With r2SCAN+rVV10, we obtain for BiLuNa2Te4 [#74] a total magnetic moment per atom of 0.00 μB per atom.
Calculations on a neutral Se vacancy defect in As2Se7Sr10 [#12] with DFT (r2SCAN) yield a change in net spin moment caused by a single vacancy of 0.00 μB.
With DFT (r2SCAN), we obtain for LaSc3HfGeN3 [Cmcm] (remark: the magnetic order is undecided) a largest local moment of 0.08 μB, a μ_0M_s of 0.03 T and an abs(P(E_F)) of 10 %.
With DFT (r2SCAN), we obtain for Gd3Ni2B2N3 [I4/mmm] a heat of formation of -1.27 eV atom⁻¹.
Calculations on O8TlV3 [#11] with HSE06 under pressure (with r2SCAN+rVV10's cells and pressures) yield a HSE06 volume deformation potential of the minimum direct band gap of 6.08 eV.
With hybrid DFT (HSE06), we obtain for CaLiNaSiTe4 [#11] a volume of 30.8 Å³ per atom.
With r2SCAN+rVV10, we obtain for Hf4N8Sc3 [#166] (no spin) a volume of 11.7 Å³ per atom.
Calculations on the Ba4CuSi19Zn3(0001) surface [#161] with DFT (r2SCAN) yield an E_surf of 0.93 J m⁻².
With DFT (r2SCAN), we obtain for the L11 AgPt(01-12) surface (slab: large) a ΔE_H2O* (r2SCAN) of -0.32 eV, a ΔE_NH3* (r2SCAN) of -0.84 eV and a r2SCAN adsorption energy difference (H2O minus NH3) of 0.52 eV.
With DFT (r2SCAN), we obtain for the CaIn2O4(112) surface [#91] an E_surf of 1.25 J m⁻².
Calculations on Ac2GaO6V [#87] with hybrid DFT (HSE06) yield a volume of 12.4 Å³ per atom.
With r2SCAN+rVV10, we obtain for CdBeS2 [P212121] a heat of formation of -0.93 eV atom⁻¹.
With DFT (r2SCAN), we obtain for the (22-1) surface of LiRhSi2O6 [C2/c] (remark: perhaps lowered by a distortion) an E_surf of 1.51 J m⁻².
With DFT (r2SCAN), we obtain for interstitial H in Os4Si3Zn [#123] a net spin moment change of the simulation cell after inserting one hydrogen atom of 0.00 μB.
With r2SCAN with the RPA's correction, we obtain for a neutral O vacancy defect in KO3Ru [#221] an oxygen vacancy energy E_vac with the random-phase approximation (RPA) correction of 2.43 eV.
With hybrid DFT (HSE06), we obtain for BiCdO6Sb [#149] a volume of 13.5 Å³ per atom.
Calculations on SmCoGe2 [Cmcm] with DFT (r2SCAN) yield a K_0 of 102 GPa.
With hybrid DFT (HSE06), we obtain for GaPo2Rb [#140] (elements: metals) a lowest antisite pair formation energy of 3.16 eV.
Calculations on Al18Au17GaS36 [#187] with B3LYP yield a density ρ of 5.70 g/cm^3.
With r2SCAN+D4, we obtain for the SSb(0001) surface [#164] an E_surf of 0.12 J m⁻².
With DFT (r2SCAN), we obtain for CoCuO6V [#4] a density ρ of 5.35 g/cm^3, an energy relative to the most stable decomposition products of 119 meV per atom and an E_coh of 4.78 eV atom⁻¹.
Calculations on BeCu2SiTe4 [#82] with hybrid DFT (HSE06) yield a total magnetic moment per atom of 0.00 μB per atom.
Calculations on Cu16Ge7S32ThZn8 [#8] with B3LYP yield a density ρ of 4.25 g/cm^3.
Calculations on Co2MnRh6 [#162] with DFT (r2SCAN) yield a total magnetic moment per atom of 0.20 μB per atom.